Simulation summary

Q: What does the Bethe-Salpeter equation for an X-ray absorption spectrum (on r2SCAN's bands) give for alpha-cesium bifluoride?
A: The cross-section at the first peak of the F K edge by the Bethe-Salpeter equation is 1.41 Mb.

Task: estimate the the Bethe-Salpeter equation for an X-ray absorption spectrum (on r2SCAN's bands) result for trigonal F6 Mg2 Sn1 [No. 162].
Answer: cross-section at the first peak of the F K edge by the Bethe-Salpeter equation 0.79 Mb

Q: What does the Bethe-Salpeter equation for an X-ray absorption spectrum (on r2SCAN's bands) give for NaCa2PrF8 [I4/mmm]?
A: The cross-section at the first peak of the F K edge by the Bethe-Salpeter equation is 1.01 Mb.

Q: What does the Bethe-Salpeter equation for an X-ray absorption spectrum (on r2SCAN's bands) give for CaPtF6 [R-3]?
A: The cross-section at the first peak of the F K edge by the Bethe-Salpeter equation is 1.95 Mb.

Q: What does the Bethe-Salpeter equation for an X-ray absorption spectrum (on r2SCAN's bands) give for Rb2GeBr2F4 [I4/mmm]?
A: The cross-section at the first peak of the F K edge by the Bethe-Salpeter equation is 1.51 Mb.

Q: What does the Bethe-Salpeter equation for an X-ray absorption spectrum (on r2SCAN's bands) give for triclinic F5 Li1 Tl4 [No. 2] (element: F) (remark: at one of F's 5 sites)?
A: The cross-section at the first peak of the F K edge by the Bethe-Salpeter equation is 1.24 Mb.

Q: What does the Bethe-Salpeter equation for an X-ray absorption spectrum (on r2SCAN's bands) give for Tl4Mg3F10 [I4/mmm] (remark: at one of F's 4 sites)?
A: The cross-section at the first peak of the F K edge by the Bethe-Salpeter equation is 0.90 Mb.

Q: What does the Bethe-Salpeter equation for an X-ray absorption spectrum (on r2SCAN's bands) give for orthorhombic F12 Ge1 S2 [No. 58] (remark: at one of F's 4 sites)?
A: The cross-section at the first peak of the F K edge by the Bethe-Salpeter equation is 2.88 Mb.

Q: What does the Bethe-Salpeter equation for an X-ray absorption spectrum (on r2SCAN's bands) give for tetragonal F7 K3 Si1 [No. 127] (remark: at one of F's 3 sites)?
A: The cross-section at the first peak of the F K edge by the Bethe-Salpeter equation is 2.09 Mb.

Q: What does the Bethe-Salpeter equation for an X-ray absorption spectrum (on r2SCAN's bands) give for tetragonal mercurous fluoride [No. 139]?
A: The cross-section at the first peak of the F K edge by the Bethe-Salpeter equation is 1.06 Mb.

Q: What does the Bethe-Salpeter equation for an X-ray absorption spectrum (on r2SCAN's bands) give for Rb3YF6 [Fm-3m]?
A: The cross-section at the first peak of the F K edge by the Bethe-Salpeter equation is 2.24 Mb.

Task: estimate the the Bethe-Salpeter equation for an X-ray absorption spectrum (on r2SCAN's bands) result for rhombohedral gallium fluoride [No. 167].
Answer: cross-section at the first peak of the F K edge by the Bethe-Salpeter equation 1.46 Mb

Task: estimate the the Bethe-Salpeter equation for an X-ray absorption spectrum (on r2SCAN's bands) result for orthorhombic strontium magnesium fluoride [No. 36] (remark: at one of F's 4 sites).
Answer: cross-section at the first peak of the F K edge by the Bethe-Salpeter equation 1.50 Mb